Computed values

Task: estimate the r2SCAN result for an In atom (bonded to 5 O; to 6 O without the defect; 2.78 Å from the defect) at interstitial H (charge -1; as H on metal; nearest metals In at 1.9 Å, In at 2.0 Å, In at 2.8 Å, In at 3.0 Å and In at 3.3 Å) in a-In2O3 (remark: not checked against measurements; a learned potential made the glass; usually not the lowest form at this charge; without the cell's charged background, about 0.2 eV higher per unit of positive charge; with the core hole its sign may differ).
Answer: In 1s binding energy shift in the initial-state approximation, relative to the In mean in the pristine film 0.06 eV and initial-state In 1s core-level binding energy shift relative to the same atom in the defect-free structure 0.13 eV

Q: What does r2SCAN give for an In atom (bonded to 5 O; 3.32 Å from the defect) at an O vacancy with one H 2.9 Å away (charge -1; as H on metal; the missing O was bonded to 1 In, 1 Ga and 2 Zn; the metals nearest to the vacant site are Ga at 1.7 Å, In at 1.9 Å, Zn at 2.2 Å, Zn at 2.3 Å and In at 3.6 Å) in amorphous phase of In-Ga-Zn-O with 3:2:1 cation stoichiometry (remark: not checked against measurements; a learned potential made the glass; it may ionize in a larger cell; metals trap two of the electrons, and in HSE06 such forms are almost never as stable as charge +1; without the cell's charged background, about 0.2 eV higher per unit of positive charge; with the core hole its sign may differ)?
A: The In 1s binding energy shift in the initial-state approximation, relative to the In mean in the pristine film is 0.14 eV and the initial-state In 1s core-level binding energy shift relative to the same atom in the defect-free structure is -0.21 eV.

Q: What does r2SCAN give for an In atom (bonded to 7 O; 3.17 Å from the defect) at interstitial H (charge -1; as H on metal; nearest metals In at 1.9 Å, In at 2.0 Å, Ga at 2.7 Å, In at 3.2 Å and In at 3.2 Å) in amorphous In-Ga mixed oxide with a molar In-to-Ga ratio of 3:1 (remark: not checked against measurements; a learned potential made the glass; usually not the lowest form at this charge; includes a lasting rearrangement of the glass; without the cell's charged background, about 0.2 eV higher per unit of positive charge; with the core hole its sign may differ)?
A: The In 1s binding energy shift in the initial-state approximation, relative to the In mean in the pristine film is 0.36 eV and the initial-state In 1s core-level binding energy shift relative to the same atom in the defect-free structure is 0.04 eV.

Q: What does r2SCAN give for an In atom (bonded to 5 O; 3.01 Å from the defect) at interstitial H (charge -1; as H on metal; nearest metals In at 1.9 Å, In at 2.0 Å, In at 3.0 Å, Zn at 3.5 Å and Zn at 3.6 Å) in amorphous In-Ga-Zn oxide (In:Ga:Zn = 2:1:3) (remark: not checked against measurements; a learned potential made the glass; usually not the lowest form at this charge; includes a lasting rearrangement of the glass; without the cell's charged background, about 0.2 eV higher per unit of positive charge; with the core hole its sign may differ)?
A: The In 1s binding energy shift in the initial-state approximation, relative to the In mean in the pristine film is 0.29 eV and the initial-state In 1s core-level binding energy shift relative to the same atom in the defect-free structure is 0.05 eV.